Formula & Space group & System & Method & Remark & Result \\
\hline
YNiSiN & No. 129 & - & DFT (PBEsol) & - & density of states N(E) averaged over approximately E$_{F}$ ± 0.2 eV 0.367 states/eV per atom; polycrystalline shear modulus in the Voigt-Reuss-Hill approximation 80.65 GPa; VRH-averaged elastic modulus E 207.8 GPa; elastic stiffness constant C$_{11}$ 212.9 GPa; elastic stiffness constant C$_{12}$ 127.3 GPa; elastic stiffness constant C$_{13}$ 120.2 GPa \\
HfPdZn$_{4}$ & No. 191 & - & MACE-MPA-0 (machine-learned potential) & without LO-TO splitting & highest phonon wavenumber at q = 0 (without LO–TO splitting) 214 1/cm \\
strontium disulfide & No. 71 & fixed BaS$_{2}$ cell & MACE-MPA-0 (machine-learned potential) & - & lowest q = 0 optical phonon frequency ν$_{opt}$ (minus sign if imaginary) 66.48 1/cm \\
zirconium ditelluride & No. 166 & at 3 GPa & HSE06+D3(BJ) & - & lowest q = 0 optical phonon frequency ν$_{opt}$ (minus sign if imaginary) 107.6 1/cm \\